First-principles data

When magnesium boron nitride (P4/mmm, No. 123) (at 5 GPa) is calculated with B1WC, the theoretical minimum direct energy gap is 1.483 eV.

Experimentally, LiTaO3 (R3c) has a static permittivity of 42 (single crystal, X-cut, 112° Y-propagating SAW substrate). We ran r²SCAN+D3(BJ)-ATM on ferroelectric lithium tantalate and found that its static dielectric constant κ is 37.